Calculated properties

Ti5Ga2Sn (Fmmm)
functional: PBEsol
density of states within about 0.4 eV of the Fermi energy: 1.239 states/eV per atom

Ba2NiCu (R3m, rhombohedral)
functional: MS-PBEl
density of states within about 0.4 eV of the Fermi energy: 0.831 states/eV per atom

WP2 (C2/m), Ag substituting for W, 6.25% Ag
functional: r2SCAN
density of states within about 0.4 eV of the Fermi energy: 0.324 states/eV per atom

mitrofanovite Pt3Te4, substitutional Ir impurity at the Pt site (Ir_Pt) (next to 3 Pt and 3 Te), 1 in every 12 substituted
functional: MS-B86bl
density of states within about 0.4 eV of the Fermi energy: 0.347 states/eV per atom

Sn5BiSe6 (C2/m, monoclinic)
functional: HSE06
density of states within about 0.4 eV of the Fermi energy: 0.254 states/eV per atom

ZrNi2Si2 (I4/mmm, tetragonal), substitutional Mg impurity at the Ni site (Mg_Ni), 1 in every 10 substituted
functional: SOGGA
density of states within about 0.4 eV of the Fermi energy: 0.495 states/eV per atom

Mg3Pd4Sb (R-3m), As substituting for Sb, 1 in 4
functional: BEEF-vdW
density of states within about 0.4 eV of the Fermi energy: 0.316 states/eV per atom

Ti6ZnBi (Pm-3, cubic), substitutional Pb impurity at the Bi site (Pb_Bi), 1 in every 4 substituted
functional: AM05
density of states within about 0.4 eV of the Fermi energy: 1.416 states/eV per atom

Cr3Si-type Nb3Al, substitutional Rh impurity at the Al site (Rh_Al), 1 in every 8 substituted
functional: r2SCAN
density of states within about 0.4 eV of the Fermi energy: 1.081 states/eV per atom

TiWN (I4_1md, tetragonal)
functional: HSE06
density of states within about 0.4 eV of the Fermi energy: 0.394 states/eV per atom

HgP2 (P-3m1), S substituting for P, 1 in 18
functional: rVV10
density of states within about 0.4 eV of the Fermi energy: 0.190 states/eV per atom

Ti2Co4GaAl (P4/mmm, tetragonal), substitutional Sn impurity at the Al site (Sn_Al), 1 in every 4 substituted
functional: r2SCAN
density of states within about 0.4 eV of the Fermi energy: 0.358 states/eV per atom
spin polarization around the Fermi energy: 68.34 %
net spin magnetic moment per cell: 9.012 μB
max. atomic spin moment ms: 0.987 μB